LiAlSe₂O₈ in C2/m, no. 12 / DFT-r2SCAN / mean distance d_avg of the 2 nearest atoms from the Li site: 1.983 Å
lithium metaborate in Cc, no. 9 / DFT-r2SCAN / mean distance d_avg of the 2 nearest atoms from the Li site: 1.951 Å